I in place of one Rh atom in the top plane of the Rh(100) surface, I relaxes off the site by rev-vdW-DF2 (remark: this method missed its lab check on pure metals; metastable, as the impurity lies lower away from the site) → energy to replace one rhodium atom with iodine, referred to gaseous HI less half a molecule of H2 and to solid rhodium -1.83 eV, energy change on moving the impurity to this site from an equivalent site 3.7 Å below the surface -4.03 eV
NiSi(010) slab with one Al atom substituted at the Ni site 0.1 Å below its Ni/Si-terminated surface, crystal axes b, a, c in order of increasing length by BEEF-vdW on rescaled rev-vdW-DF2 geometries (remark: the same calculation in rev-vdW-DF2 missed its lab check on pure metals) → incorporation energy of Al in place of Ni with respect to crystalline Al and ferromagnetic crystalline Ni 0.49 eV, energy change on moving the impurity to this site from an equivalent site 5.0 Å below the surface -1.38 eV